Simulation summary

Compound  Symmetry  System  Method  Volume [Å³ per atom]
MnSnS4  P2/m  no spin  rev-vdW-DF2  18.6
C₈H₆N₂O₂Te₄  P1̄  at 1.5 GPa  rVV10  13.3